Simulation summary

Calculations on a neutral vacancy on the germanium sublattice (V(Ge)) (site 1 of 15) in SnGe₁₅ (space group #156) (Sn-rich limit, 48-atom supercell) with LAK (remark: doubtful: it includes the strain energy of another functional's geometry) yield a defect formation energy of 2.41 eV.
Calculations on a neutral vacancy on the aluminum sublattice (V(Al)) in C38-type MnAlGe (supercell size: 24 atoms, reference: pure elements) with MACE-MPA-0 (machine-learned potential) yield a defect formation energy of 1.72 eV.
With MACE-MPA-0 (machine-learned potential), we obtain for a neutral vacancy on the zirconium sublattice (V(Zr)) in HfZr₃N₄ (space group #221) (supercell size: 32 atoms, reference: pure elements) a defect formation energy of 2.69 eV.
Calculations on neutral fluorine in an interstitial position (Fᵢ) in ferroelectric LiNbO₃ (space group #161) (supercell size: 40 atoms, reference: pure elements) with SevenNet-0 (machine-learned potential) yield a defect formation energy of 0.24 eV.
With AM05, we obtain for a neutral vacancy on the titanium sublattice (V(Ti)) (6-fold site) in TiO₂(B) (O-rich limit, 36-atom supercell) (remark: doubtful: it includes the strain energy of another functional's geometry) a defect formation energy of 6.26 eV.
With PBEsol, we obtain for neutral copper in an interstitial position (Cuᵢ) in HfGeZrTiO₈ (space group #5) (supercell size: 24 atoms, reference: pure elements) (remark: doubtful: it relaxed to a cell whose proportions differ from the given one's by over 8%) a defect formation energy of 4.71 eV.
With optB88-vdW, we obtain for a neutral platinum interstitial (Ptᵢ) in Sn₃PtSe₈ (space group #10) (supercell size: 24 atoms, reference: pure elements) a defect formation energy of 0.90 eV.
With PBE, we obtain for a neutral Se interstitial in Sb2SeTe2 (space group P1) (30-atom cell, from the pure elements) a defect formation energy of 0.82 eV.